Compound, Symmetry, System, Functional, Remark, Result
"bond-breaking step RuO₄* → RuO₃* + O* on hydrogen-precovered ruthenium (0001), 11.8 H nm⁻²", -, lateral cell area: 1.02 nm², harmonic transition-state theory on optB88-vdW//rev-vdW-DF2, "the same calculation in rev-vdW-DF2 missed its lab check on clean surfaces' barriers; may be too fast, as any rise to the separated fragments isn't counted", "log₁₀ of the reaction probability per gas-surface collision at 300 °C, without blocking by the layer 0.0"
gaseous PdMe⁻, -, "singlet, anion of: methylpalladium", ωB97X-D3(BJ), -, Pd–C distance 2.003 Å
α-quartz SiO₂, P3₂21, "Al-H pair (Al_Si–Hᵢ), charge state +1, total spin 1/2, approximate point group C1", hybrid DFT (HSE06), "HSE06, which gave the structure, may spread the hole too far", combined contribution of all aluminum atoms to the net spin magnetisation -0.01 electrons; combined contribution of all hydrogen atoms to the net spin magnetisation 0.00 electrons; combined contribution of all oxygen atoms to the net spin magnetisation 1.03 electrons; combined contribution of all silicon atoms to the net spin magnetisation -0.02 electrons
Zn_Mo in free-standing monolayer 2H-MoTe₂, -, -, dielectric-dependent range-separated hybrid r2SCAN, -, preferred charge state when the Fermi level lies at the middle of the band gap 0.00 e; highest stable charge state 1 e; lowest thermodynamically stable charge state -2 e
Si(111) with one H bonded to every outermost Si atom, -, "etch step (*Si)SiF3 + HF(g) + H2O(g) → *SiH + H2O(g) + SiF4(g) (HF breaking the last Si-Si back bond, with H2O as the proton's relay; once the site has reacted with 2 HF), A = 1.15 nm² per surface cell", HSE06-D3(BJ)//r2SCAN+rVV10 with a ωB97M-V cluster correction, not checked against measurements; a better way to the gas may need less; the product probably lies well above its usual form, desorption energy of the two gaseous products together 0.56 eV
reaction Ni(iPr-dad)* → Ni(CH3CH(CH3)NCHCHNC(CH3)CH3)* + H* on Ni/Si-terminated NiSi(111), -, "iPr-dad: 1,4-diisopropyl-1,4-diazabutadiene", rev-vdW-DF2, "this method missed its lab check; the barrier may be far too high, as the path may not begin at the reactant's lowest pose", "intrinsic activation energy of the surface step, from the adsorbed reactant 0.96 eV"
Si-Si bond oxidation by H₂O₂ in water (silicon cluster model SiH₂(OH)-SiF₃), -, "stepwise oxidative pathway, 1 M etchant, 3 added explicit waters", ωB97M-V/SMD//B3LYP-D4, this method missed its lab check, "ΔE_elec of the reactant complex vs. separated reactants -41.0 kJ/mol; electronic energy of the first transition structure (Si–O formation accompanied by H transfer) measured from the reactants at infinite separation -27.3 kJ/mol; electronic energy of the intermediate relative to the separated reactants (with the bond whole) -40.7 kJ/mol; electronic energy of the second transition state relative to the separated reactants (Si-O forms, Si-Si breaks, O-O breaks and H transfer) -10.3 kJ/mol; ΔE_elec of the product complex vs. separated reactants -629.3 kJ/mol"
"NH3 adsorbed on hydroxylated MgO(111), with 13.1 bridging OH per nm²", -, 1.09 intact molecules per nm², RPBE-D3//r2SCAN+rVV10, not checked against measurements, ΔE_ads (negative means binding) -0.31 eV